Q: What does HLE16 give for ordered Rb0.5K0.5O (C2/c) (ε_[001] = +1.5%, uniaxial)?
A: The theoretical smallest direct gap is 3.838 eV.

Task: estimate the revTPSS result for Hf4AuGa (I422).
Answer: density of states within about 0.2 eV of the Fermi level 1.151 states/eV per atom

Q: What does r²SCAN+rVV10 give for Fe4NbPd (F-43m)?
A: The volume is 13 Å³/atom.

Task: estimate the r2SCAN result for In2Ga2Se2STe (Cm) (remark: doubtful: it includes the strain energy of another functional's geometry).
Answer: energy of formation -0.6 eV/atom

Task: estimate the rVV10 result for SbSiTe3 (P21/m).
Answer: bulk modulus 31 GPa

Task: estimate the PBEsol+D3(BJ) result for BiF6NO2 (Cmmm) (at a pressure of 1.5 GPa).
Answer: lowest optical phonon at the zone centre (negative if imaginary) -70.27 cm⁻¹

Experimentally, ZrO2 (tetragonal, P42/nmc) at ambient pressure has a band gap of 5.8 eV.
Task: estimate the DD-RSH-CAM result for ZrO2 (P42/nmc) (at 5 GPa).
Answer: theoretical band gap 6.7 eV

Q: What does SevenNet-0 (machine-learned potential) give for RhCu2Ga (P4/mmm) (+2% uniaxial strain along [110])?
A: The lowest optical phonon at the zone centre (negative if imaginary) is 106.2 cm⁻¹.

Q: What does HSE06 give for Ag3NaSe4Zr (P-43m)?
A: The theoretical band gap is 2.2 eV.

Q: What does r²SCAN+D3(BJ) give for AsCd2HgI3 (Pm)?
A: The theoretical band gap is 1.3 eV.

Q: What does HSE06 give for Ru2PdAl2 (Fmm2)?
A: The theoretical band gap is 0.0 eV.

Task: estimate the LDA result for AgAu2In2Sn (P-4m2) (remark: doubtful: it includes the strain energy of another functional's geometry).
Answer: energy of formation -0.2 eV/atom